Calculated properties

* SiH2I2(ads) on TiN(111) with oxygen termination (1 ML, next nitrogen sites) and an H:O ratio of 1:3 in the terminating layer, H being bound to O, not dissociated, surface concentration 1.08E14 cm-2: rev-vdW-DF2 (remark: not checked against measurements; an idealized termination) E_slab+ads − E_slab − E_ads,free -0.55 eV